Calculated properties

Compound; Symmetry; Method; Result
Al4NbSc; F-43m; DFT-r2SCAN; net spin moment 0.0 μ_B/atom
AlB4O6N; P63mc; DFT-HSE06; computed direct band gap 9.74 eV
Lu2BaF8; I-42m; DFT-PBE; formation energy -3.6 eV/atom
CuLu2O4; I4/mmm; DFT-r2SCAN; "maximum local magnetic moment 0.48 μB; magnetisation μ0M 0.00 T; energy advantage of parallel spin alignment over the best alternative arrangement -50 meV per magnetic atom"